First-principles data

Task: estimate the r2SCAN+rVV10 result for the reaction SiPh(OMe)3 → SiPh(OMe)2* + OMe* (with one of the surface's OH pulled off it and onto the Si, so that the unit has no bond to the surface; SiPh(OMe)3 = trimethoxy(phenyl)silane) on non-crystalline Al2O3 with 7.2 surface OH groups per square nanometer (surface cell area 2.22 nm²) (remark: one patch of a glass that a learned potential made; the slab has a lower form).
Answer: Si–O separation at the saddle point for the bond that forms 1.69 Å, O–Al separation at the saddle point for the bond that forms 1.80 Å, Si–O separation at the saddle point for the bond that breaks 2.34 Å and lower bound on ν_imag of the transition state 54 1/cm